DFT results

Formula & Space group & Case & Method & Remark & Average electron effective mass [mₑ] \\
\hline
orthorhombic Ge1 O8 Si1 Sn2 & Immm, #71 & - & DFT (PBE) & - & 0.21 \\
rhombohedral S1 Se1 W1 & R3m, #160 & 2D slab, 1L nanosheet & RPBE & doubtful & 0.66 \\
monoclinic Mo2 S3 Se3 W1 & Cm, #8 & 2D slab, 1L nanosheet & r2SCAN+D3(BJ) & - & 0.46 \\
orthorhombic strontium zirconium titanium oxide (Sr$_{3}$ZrTi$_{2}$O$_{9}$) & Cmmm, #65 & - & RPBE & - & 0.66 \\